USbO₅ (space group C2/c) was studied in r2SCAN+U, where its formation energy per atom equals -2.57 eV per atom.

TaS (space group I4₁md) was studied in r2SCAN+rVV10, where its formation energy per atom equals -0.86 eV per atom.

Cs2Ba4Ag2Au21 (space group C2/m) was studied in r2SCAN+rVV10, where its K0 equals 46 GPa.

a Sn₄SbTe₂(0001) slab (space group R3̄m) was studied in r2SCAN, where its surface energy σ equals 0.07 J m⁻².

Within r2SCAN+U+rVV10 (on a learned potential's structures, which DFT didn't relax again where its forces were small, with any size correction from that potential's own relaxations), Zn2V3O8 (space group P4332) (ion: Cu, by: interstitial, directions: 1) is found to have a lowest energy barrier for long-range migration of interstitial Cu of 2.28 eV.

a V₂₄Si₂₄SbAs₂₂Te(001) slab (space group P4mm) was studied in RPBE (remark: on the As side of (001), O next to V, H to As), where its dissociative adsorption barrier of gas-phase H₂O (RPBE) equals 1.31 eV, its ETS for H₂O dissociation in RPBE equals 1.31 eV and its RPBE energy of H₂O fragments coadsorbed on neighboring sites equals 0.98 eV.

Pt₅Ni₂Co₅ (space group P4/mmm) was studied in r2SCAN, where its elastic shear modulus equals 93 GPa and its Young's modulus E equals 242 GPa.

AgI (space group P3̄m1) was studied in HSE06+D3, where its formation energy per atom equals -0.27 eV per atom. When AgI (iodargyrite, P63mc) is measured, the formation enthalpy is -61.8 kJ/mol (298 K).

A neutral missing N atom in Mo₃Hf₁₃N₁₆ (space group Pm3̄m) was studied in r2SCAN, where its M_tot(with vacancy) − M_tot(pristine) equals 0.00 Bohr magnetons.

In₈Cu₁₆YB₇Se₃₂ (space group P4̄) was studied in r2SCANh, where its cell volume per atom equals 21.1 Å³/atom.

Within r2SCAN+rVV10, TeO₂ (space group C2/c) is found to have a formation energy per atom of -1.08 eV per atom. Measurements on TeO2 (P41212) find a formation enthalpy of -77.1 kcal/mol (298 K).

Al₃S₄Cl (space group C2) was studied in r2SCAN, where its total magnetic moment per atom equals 0.00 Bohr magnetons per atom.

a Ti₂Sc₃Ge₃(112̄2) slab (space group P6₃/mcm) was studied in PBEsol, where its vacuum work function equals 3.72 eV.

Within HSE06, Ba₃Bi₂P₄O₁₆ (space group C2/c) is found to have a formation energy per atom of -2.53 eV per atom.

Ce₂Sr₂O₅ (space group Cmcm) was studied in r2SCAN (remark: the magnetic order is undecided), where its total magnetic moment per atom equals 0.22 Bohr magnetons per atom.

a fluorite-type Al₂Cu(331) slab was studied in r2SCAN, where its surface energy σ equals 1.48 J m⁻².

Within r2SCAN, Bi₇AsO₁₂ (space group Pm) is found to have a cell volume per atom of 16.9 Å³/atom.

layered perovskite RuSr₂O₄ was studied in r2SCAN, where its formation energy per atom equals -2.35 eV per atom.

Within r2SCAN, Bi₂O₃ (space group Pa3̄) is found to have a computed energy gap of 3.11 eV. In experiments on Bi2O3 (α, monoclinic, P21/c), the band gap is 2.85 eV.

Within HSE06, V₂Tl₂K₂O₇ (space group P3̄m1) is found to have a computed minimum direct band gap of 3.18 eV and a computed SOC-corrected band gap of 2.94 eV.

Ni2GaSi3H (space group Aem2) (no spin) was studied in r2SCAN, where its formation energy per atom equals -0.13 eV per atom.

Within r2SCAN+rVV10, Hg2ScIn3Sn2S12 (space group C2/m) is found to have a formation energy per atom of -0.75 eV per atom.

Within r2SCAN, an OsW₃Zr₂(213̄1) slab (space group R3̄m) is found to have a vacuum work function of 3.69 eV.

Within r2SCAN, Hf₃Si₃As₂Te (space group P4/nmm) is found to have a computed energy gap of 0.00 eV.

Within r2SCAN+U, FeB4O7 (space group Fdd2) is found to have an elastic shear modulus of 141 GPa and a Young's modulus E of 352 GPa.

CuLi₃Rb₄Se₂S₂ (space group P4̄m2) was studied in rev-vdW-DF2, where its formation energy per atom equals -1.11 eV per atom.

Within r2SCAN, La5Si4 (space group P41212) (remark: the magnetic order is undecided) is found to have a total magnetic moment per atom of 0.22 Bohr magnetons per atom.

hexagonal Y2O2S (space group P-3m1) was studied in r2SCAN, where its total magnetic moment per atom equals 0.00 Bohr magnetons per atom.

CuN₂AsF₆ (space group P2₁2₁2₁) was studied in r2SCAN+rVV10, where its computed energy gap equals 2.86 eV.

Within r2SCAN, a Mo₂Nb₃RbO₁₄(301) slab (space group Imm2) (remark: may be polar) is found to have a surface energy σ of 0.78 J m⁻².

Within r2SCAN, Ni₂Lu₂O₇ (space group Fd3̄m) is found to have a volumetric mass density of 8.46 g/cm3, an E_hull (compound itself excluded from the hull) of -17 meV atom⁻¹ and a crystal binding energy relative to isolated atoms of 5.73 eV per atom.

Within the study of doping limits (r2SCAN+rVV10, against HSE06's band edges), BaCu2Te2 (space group Pnma) is found to have an E_CBM − E_pin for n-type doping of 1.05 eV and a p-type doping limit above the VBM of -0.66 eV.